DFT results

1. orthorhombic NiTi₃(001) surface (Cmcm, #63), thickness t = 4.1 Å: hybrid DFT (HSE06) (remark: doubtful: it includes the strain energy of another functional's geometry) surface energy γ 2.00 J m⁻²